DFT results

Compound & Space group & Theory & Interband ε2 (0.5 eV) & Interband ε2 (0.75 eV) & Interband ε2 (1 eV) & Interband ε2 (1.25 eV) & Interband ε2 (1.5 eV) & Interband ε2 (2 eV) \\
\hline
δ-titanium hydride & Fm$\bar{3}$m, cubic & r2SCAN & 41 & 37 & 35 & 31 & 24 & 17 \\